Computed values

| Compound | Space group | System | Theory | Remark | Result |
|---|---|---|---|---|---|
| HBr adsorbed at the bare (100) facet of ZrN | - | coverage 0.73 per nm², reacted: split into Br (on Zr) and H (on Zr), 1 Br-H bond opened | RPBE | the program warned about an electronic state | closest bonding distance of adsorbate Br to surface Zr 2.69 Å |
| diamond cubic Si | Fd-3m | Ga on Si's site next to Se on Si's site, charge 0, spin 1/2, about C3v symmetry, nucleus: Si with 4 Si at 2.36 Å, 5.84 Å from the atom with the most spin, mean of 3 alike | r2SCAN on HSE06 geometries | probably depends on the cell's size | spin density integrated over the atom's Voronoi cell 0.005 electrons |
| amorphous Ga-Zn oxide (Ga:Zn = 2:1) | - | Ga atom (bonded to 4 O; 3.30 Å from the defect) at interstitial H (charge +1; as a hydroxyl; nearest metals Zn at 2.3 Å, Ga at 2.4 Å, Zn at 2.8 Å, Ga at 3.0 Å and Ga at 3.1 Å) | r²SCAN | such values missed their lab check; a learned potential made the glass; the sign means little, as η is near 1 | ⁷¹Ga C_Q 9.8 MHz; η (EFG) 0.93 |
| rhombohedral Sb2Te3 | R-3m | interstitial As | DD-RSH-CAM | a lower state may be missing; a charge may not be stable; a further charge may be stable; this method missed its lab check | q_max (stable charge states) 3 e |